Rb3K2CuAsP [R3m] by DFT (PBEsol) (remark: doubtful) => static dielectric constant ε0 15.2
InGa2BNP3 [P1, #1] by DFT (PBEsol) (remark: doubtful) => static dielectric constant ε0 16.9
Sr2BiSbO6 [R3, #146] by DFT (PBEsol) => static dielectric constant ε0 17.9
ScGa2F9 [P-3m1, #164] by DFT (PBEsol) => static dielectric constant ε0 6.8
Fr3K2AgSb2 [R-3m, #166] by DFT (PBEsol) (remark: doubtful) => static dielectric constant ε0 15.8
Mg2AlGa3O8 [R-3m] by DFT (PBEsol) => static dielectric constant ε0 9.6
Ac4O4BrCl3 [I4mm, #107] by DFT (PBEsol) => static dielectric constant ε0 13.9
Ga4B2N4AsP [Cm] by DFT (PBEsol) (remark: doubtful) => static dielectric constant ε0 12.4
K2O6ICl [Pm, #6] by DFT (PBEsol) => static dielectric constant ε0 6.4
HfZrSi2O8 [I-4, #82] by DFT (PBEsol) => static dielectric constant ε0 15.2
BaAl3GaO7 [P6_3, #173] by DFT (PBEsol) => static dielectric constant ε0 9.9
CsUO3Cl [P21/m] by DFT (PBEsol) => static dielectric constant ε0 10.3